| Formula | Functional | Remark | Reaction enthalpy at 298 K [kJ/mol] |
|---|---|---|---|
| gas-phase reaction RhH(PF3)4 → RhH(PF3)3 + PF3 | CCSD(T)//PBE0-D3(BJ) | not checked against measurements | 130.8 |